{"formula": "aqueous reaction with reactants H2O2 and Sn(OH)3(OSnF3) and products SnF3(OOH) and Sn(OH)4", "case": "solutes in molecular (undissociated) form, 1 M in pure water, implicit solvation only", "xc": "ωB97M-V/SMD//B3LYP-D4", "remark": "checked against only a few measurements", "ΔG at 25 °C [kJ mol⁻¹]": 25.6, "reaction energy (electronic, no ZPE or thermal corrections) [kJ mol⁻¹]": 36.4}
{"formula": "aqueous reaction with reactants SiF3(SbH2) and H2O2 and products SiF3(OSbH2) and H2O", "case": "solutes in molecular (undissociated) form, 1 M in pure water, implicit solvation only", "xc": "LC-ωPBE-D3(BJ)/SMD//B3LYP-D4", "remark": "checked against only a few measurements", "ΔG at 25 °C [kJ mol⁻¹]": -428.0}
{"formula": "the aqueous reaction S(O)2(OH)(OOH) + SiH(OH)(GeH3)2 → H2SO4 + SiH(OH)(GeH3)(OGeH3)", "case": "undissociated molecules at 1 mol/L in pure water, no explicit solvent", "xc": "r²SCAN-D4/SMD//B3LYP-D4", "remark": "checked against only a few measurements", "ΔG at 25 °C [kJ mol⁻¹]": -459.1}
{"formula": "aqueous reaction with reactants H2O2 and Ge(OH)3(NHGeF3) and products GeF3(OOH) and Ge(OH)3(NH2)", "case": "solutes in molecular (undissociated) form, 1 M in pure water, implicit solvation only", "xc": "LC-ωPBE-D3(BJ)/SMD//B3LYP-D4", "remark": "checked against only a few measurements", "ΔG at 25 °C [kJ mol⁻¹]": 36.0}
{"formula": "aqueous process that converts H2O2 + Sc(OH)2(OScF2(H2O))(H2O) to ScF2(OOH)(H2O) + Sc(OH)3(H2O)", "case": "solutes in molecular (undissociated) form, 1 M in pure water, implicit solvation only", "xc": "ωB97M-V/SMD//B3LYP-D4", "remark": "checked against only a few measurements", "ΔG at 25 °C [kJ mol⁻¹]": 20.6, "reaction energy (electronic, no ZPE or thermal corrections) [kJ mol⁻¹]": 31.8}
{"formula": "aqueous reaction with reactants H2O2 and Ge(OH)3(NHGeH3) and products Ge(OH)3(OOH) and GeH3(NH2)", "case": "solutes in molecular (undissociated) form, 1 M in pure water, implicit solvation only", "xc": "r²SCAN-D4/SMD//B3LYP-D4", "remark": "checked against only a few measurements", "ΔG at 25 °C [kJ mol⁻¹]": -0.6}
{"formula": "reaction H3PO4 + Si(OH)2(CF3)(OSiH3) → Si(OH)2(CF3)(OP(O)(OH)2) + SiH3(OH) in aqueous solution", "case": "solutes in molecular (undissociated) form, 1 M in pure water, implicit solvation only", "xc": "ωB97M-V/SMD//B3LYP-D4", "remark": "checked against only a few measurements", "ΔG at 25 °C [kJ mol⁻¹]": 19.3, "reaction energy (electronic, no ZPE or thermal corrections) [kJ mol⁻¹]": 13.5}
{"formula": "aqueous reaction with reactants NH2OH and SiH3(GeH3) and products GeH3(ONH2) and SiH4", "case": "solutes in molecular (undissociated) form, 1 M in pure water, implicit solvation only", "xc": "LC-ωPBE-D3(BJ)/SMD//B3LYP-D4", "remark": "checked against only a few measurements", "ΔG at 25 °C [kJ mol⁻¹]": 5.7}
{"formula": "the aqueous reaction H2O + Si(OH)3(SbH2) → Si(OH)4 + SbH3", "case": "undissociated molecules at 1 mol/L in pure water, no explicit solvent", "xc": "ωB97M-V/C-PCM//B3LYP-D4", "remark": "checked against only a few measurements", "ΔG at 25 °C [kJ mol⁻¹]": -101.3}
{"formula": "aqueous reaction with reactants SiH2(NH2)(SiH3) and H2O2 and products SiH2(NH2)(OSiH3) and H2O", "case": "solutes in molecular (undissociated) form, 1 M in pure water, implicit solvation only", "xc": "ωB97M-V/SMD//B3LYP-D4", "remark": "checked against only a few measurements", "ΔG at 25 °C [kJ mol⁻¹]": -534.8, "reaction energy (electronic, no ZPE or thermal corrections) [kJ mol⁻¹]": -551.6}
{"formula": "reaction H2O2 + In(NH2)2(NH3)(NHIn(NH2)2(NH3)) → In(NH2)2(NH3)(OOH) + In(NH2)3(NH3) in aqueous solution", "case": "solutes in molecular (undissociated) form, 1 M in pure water, implicit solvation only", "xc": "PBE0-D3(BJ)/SMD//B3LYP-D4", "remark": "checked against only a few measurements", "ΔG at 25 °C [kJ mol⁻¹]": -16.3}
{"formula": "aqueous reaction with reactants H2O and AlCl2(PH2)(H2O) and products PH3 and AlCl2(OH)(H2O)", "case": "solutes in molecular (undissociated) form, 1 M in pure water, implicit solvation only", "xc": "r²SCAN-D4/SMD//B3LYP-D4", "remark": "checked against only a few measurements", "ΔG at 25 °C [kJ mol⁻¹]": -89.5}
{"formula": "reaction HF + SiF3(OHf(OH)3) → SiF4 + Hf(OH)4 in aqueous solution", "case": "solutes in molecular (undissociated) form, 1 M in pure water, implicit solvation only", "xc": "PBE0-D3(BJ)/SMD//B3LYP-D4", "remark": "checked against only a few measurements; the continuum hydrates HF too weakly", "ΔG at 25 °C [kJ mol⁻¹]": 17.5}
{"formula": "the aqueous reaction Si(CH3)2(OSiH3)(CH2CH2CF3) + H2O → Si(OH)(CH3)2(CH2CH2CF3) + SiH3(OH)", "case": "undissociated molecules at 1 mol/L in pure water, no explicit solvent", "xc": "DLPNO-CCSD(T)/CBS//B3LYP-D4 plus ωB97M-V/SMD solvation", "remark": "checked against only a few measurements", "ΔG at 25 °C [kJ mol⁻¹]": 10.8}
{"formula": "aqueous reaction with reactants Br2 and Zn(OH)(SeH)(H2O)2 and products ZnBr(OH)(H2O)2 and SeHBr", "case": "solutes in molecular (undissociated) form, 1 M in pure water, implicit solvation only", "xc": "r²SCAN-D4/SMD//B3LYP-D4", "remark": "checked against only a few measurements", "ΔG at 25 °C [kJ mol⁻¹]": -120.7}
{"formula": "reaction HF + Hf(OH)3(NHHf(OH)3) → Hf(OH)3(NH2) + HfF(OH)3 in aqueous solution", "case": "solutes in molecular (undissociated) form, 1 M in pure water, implicit solvation only", "xc": "r²SCAN-D4/SMD//B3LYP-D4", "remark": "checked against only a few measurements; the continuum hydrates HF too weakly", "ΔG at 25 °C [kJ mol⁻¹]": -119.6}